First-principles data

PBEsol+D3 gives the In1 S1 (010) surface in Pnnm (thickness t = 5.3 Å) (remark: doubtful: it includes the strain energy of another functional's geometry) a surface energy per unit area of 0.89 J/m^2. When bulk Ca1 F2 (Fm-3m) is measured, the band gap is 12.0 eV (298 K). PBE gives the Ca1 F2 (010) surface in Pmc2_1 (thickness t = 4.2 Å) a calculated energy gap of 6.02 eV. r²SCAN gives a N atom occupying an O lattice site in Hf2 O6 Th1 in P-31m (x_N = 2.78%) a cell length a of 5.450 Å, a cell length c of 4.953 Å, a ⟨d_NN⟩ (dopant site, 3-fold coordination) of 2.245 Å and a volumetric strain based on volume per atom of 0.364 %. PBE+D3(BJ) predicts that a 2D form of Cu1 O4 Sn3 in Pmm2 (3-layer-thick film) (remark: doubtful) has a work function of 4.60 eV. Experiment gives SiO2 (amorphous) an electron affinity of 0.9 eV (300 K, approximate). PBE predicts that the (110) facet of orthorhombic tridymite (SiO2) in C222_1 (thickness t = 13.2 Å) has an E_vac − E_CBM of 4.94 eV. r²SCAN gives the (001) surface of Ta6Mo in C2/m (21.7 Å film) (remark: doubtful: it includes the strain energy of another functional's geometry) a surface energy per unit area of 2.96 J/m^2. MACE-MPA-0 (machine-learned potential) predicts that the Fe1 Mn1 (110) surface in P4/mmm (thickness t = 3.4 Å) has a surface energy per unit area of 2.42 J/m^2. LDA predicts that the Ga2 K1 Zn2 (100) surface in P4/nmm (thickness t = 4.4 Å) has a work function of 2.88 eV. PBEsol gives a Ca atom occupying a K lattice site in Co1 K1 O2 in Cmme (1 of 8 replaced) (remark: doubtful) a total magnetization of the cell of 0.177 Bohr magnetons and a highest spin moment of any atom of 2.513 Bohr magnetons. PBE+D3(BJ) predicts that the rhombohedral Bi (11-20) surface in R-3m (thickness t = 13.6 Å) has a D(E) averaged from about 0.2 eV below to about 0.2 eV above E_F of 0.288 states/eV per atom. PBEsol predicts that Nb1 O8 V3 in C222 has an average volume per atom of 11.3 Å3/atom. r²SCAN predicts that As1 In5 P4 in R3m has an electron effective mass m* of 0.06 m_e. PBE gives a neutral Si-site vacancy in C1 Si1 W2 in P6_3/mmc (32-site supercell) a D(E) averaged from about 0.4 eV below to about 0.4 eV above E_F of 0.472 states/eV per atom. SCAN gives SnGe2SiO8 in Pmmn a hole effective mass (harmonic mean over directions) of 1.351 m_e. r²SCAN predicts that a neutral Ga-on-Sb antisite (next to 3 Al and 1 Ga) in GaAlSb2 in R3m (28-atom cell, from the pure elements) (remark: doubtful: it includes the strain energy of another functional's geometry) has a formation enthalpy of 2.17 eV. PBEsol predicts that a B atom occupying a C lattice site in C1 Hf1 N2 Nb2 in P-3m1 (1 of 4 replaced) has a D(E) averaged from about 0.4 eV below to about 0.4 eV above E_F of 0.346 states/eV per atom.